First-principles data

According to DFT (PBEsol), IrAl<sub>8</sub> in #139 (at 20 GPa) has a cell volume per atom of 13.4 Å^3/atom.